| Crystal | Space group | observed | Functional | Remark | Calculated band gap [eV] |
|---|---|---|---|---|---|
| TmTe$_5$ | Cmcm | - | vdW-DF-cx | 4f levels left out | 0.00 |
| Ge$_5$Te$_6$ | C2/m | - | HSE06 | - | 0.00 |
| BaSrZr2O6 | I4mm | - | HSE06 | - | 4.81 |
| hafnium oxide | Pbcn | HfO2 (monoclinic, P21/c): band gap = 5.7 eV | HSE06 | - | 6.42 |
| RhSbS | P2$_1$3 | - | DD-r2SCANH with spin-orbit coupling | - | 1.30 |
| Y$_2$NaTe$_3$ | Immm | - | r2SCAN+rVV10 | - | 0.00 |
| HgAg$_2$SiTe$_3$S | Cm | - | HSE06 | - | 1.12 |
| Ho2HgPb3 | Cmmm | - | r2SCAN | 4f levels left out | 0.00 |
| Cu2CdZn3Ga2S8 | P1 | - | HSE06 | - | 2.50 |
| alpha-sodium molybdate | - | optical gap = 4.57 eV (absorption edge from [F(R)hv]^2 plot, UV-Vis diffuse reflectance) | HSE06 | - | 6.14 |
| Zr2Cd3 | I4/mmm | - | r2SCAN | - | 0.00 |
| AgSbTe | Pnma | - | HSE06 | without spin-orbit coupling | 0.13 |
| Pb$_3$Mg$_6$Ba$_2$ | P$\bar{6}$2m | - | r2SCAN | - | 0.00 |
| calcium gallate | P2$_1$ | - | HSE06 | - | 4.76 |
| SnMgTl$_2$S$_4$ | I$\bar{4}$2m | - | HSE06 | - | 1.45 |
| AlZnON | Pca2$_1$ | - | r2SCANh | - | 3.53 |